r2SCAN+rVV10 with HSE06 band edges predicts that Fm-3m Au(111) on P-3m1 Pd3P2S8(0001) (remark: this method failed a lab check: a barrier's change between two metals on one substrate) has a Schottky barrier height for electrons of 0.405 eV and a Schottky barrier height for holes of 2.12 eV.
r2SCAN with hybrid band edges predicts that a-Al0.6La0.4O1.5/gallium nitride (remark: a learned potential made the glass; this method failed a lab check: barrier for electrons) has a conduction-band offset ΔEc (Al0.6La0.4O1.5 relative to GaN) of 2.22 eV.